Computed values

Within LDA, Co4PdPt3 [#187] (using the Co4Ni3Pd cell parameters) is found to have a DOS within ~0.2 eV of EF of 0.893 states/eV per atom, a spin polarization P close to the Fermi level of -54.69 % and a largest local magnetic moment (spin contribution) of 1.718 μB.
Within r2SCAN, Rh2AgGe [#225] is found to have a DOS within ~0.4 eV of EF of 0.467 states/eV per atom.
Ag2CdGeS3Se [#8] was studied in HISS, where its calculated VBM–CBM gap equals 2.0 eV.
Within HSE06, LaCuGe [P-6m2] (-0.75% biaxial strain in the (0001) plane) is found to have a lowest q = 0 optical phonon frequency ν_opt (minus sign if imaginary) of 104.6 cm⁻¹.
Within HSE06, AgAu5Cu [Imm2] is found to have a cell volume per atom of 17 Å³ per atom.
ZrAuCuIn [F-43m] (on the lattice of ZrRhCuIn) was studied in r2SCAN, where its average nearest-neighbor distance ⟨dNN⟩ equals 2.795 Å and its mean Au-site bond distance (CN = 8) equals 2.795 Å.
Within r2SCAN, Fe5Al6 [#71] ((010) biaxial strain, ε∥ = +1%, ε⊥ = 0) is found to have a DOS within ~0.4 eV of EF of 0.672 states/eV per atom, a spin polarization P close to the Fermi level of -41.56 % and a largest local magnetic moment (spin contribution) of 2.219 μB.
Within r2SCAN+D3(BJ), C6H3F3 [C2/c] is found to have a me* of 3.12 mₑ.